Computed values

1. gas-phase electron-impact dissociative ionization e + NbCl5(OH2) → NbCl4(OH2)⁺ + Cl + 2e: PBE0-D3(BJ)//ωB97X-D3(BJ) (remark: not checked against measurements) Eth (thermochemical, 0 K) 10.32 eV
2. α-cristobalite SiO2(101) with 4.9 single silanols per nm², reaction O-H* + SiH2(NHtBu)2 → O-SiH(NHtBu)2* + H2 (first ligand exchange), 1.63 nm² cell: HSE06-D3(BJ)//r2SCAN+rVV10 (remark: r2SCAN+rVV10 missed its lab check on barriers) reaction barrier with respect to the adsorbed initial state 1.55 eV, TS energy relative to isolated reactants 0.31 eV, reverse activation barrier Ea,r with respect to the adsorbed products 2.45 eV, overall energy barrier including desorption (largest rise from any state to a subsequent one) 1.55 eV
3. orthorhombic V3CAs (space group Cmcm), r2SCAN-optimized geometry with lattice parameters a < c < b: PBEsol Sharvin conductance per unit area through the (001) plane 0.629 ×10¹⁵ S/m², Sharvin conductance per unit area through the (100) plane 0.650 ×10¹⁵ S/m², Sharvin conductance per unit area through the (010) plane 0.475 ×10¹⁵ S/m², Sharvin conductance per unit area through the (110) plane 0.637 ×10¹⁵ S/m², Sharvin conductance per unit area through the (101) plane 0.677 ×10¹⁵ S/m², Sharvin conductance per unit area through the (011) plane 0.615 ×10¹⁵ S/m²
4. Si–N bond rupture upon H3PO4 attack on the silicon nitride model compound Si(NHSiH3)(NH2)2-NH2 in aqueous media, 3 additional explicit water molecules, 1 M etchant, associative mechanism: ωB97M-V/C-PCM//B3LYP-D4 (remark: this method missed its lab check; in ωB97M-V/SMD it lies below a neighboring minimum, so is no barrier from that side) ΔG(TS2, 2 H transfers) vs. separated reactants at 25 °C -2.7 kJ/mol